When AsIn₃P₂ in P3m1 is calculated with PBEsol (remark: doubtful: it includes the strain energy of another functional's geometry), the E_f is -0.18 eV/atom.
When GeMoSi in I4mm is calculated with PBEsol, the elastic stiffness coefficient c33 is 432.5 GPa and the elastic stiffness coefficient c44 is 181.2 GPa.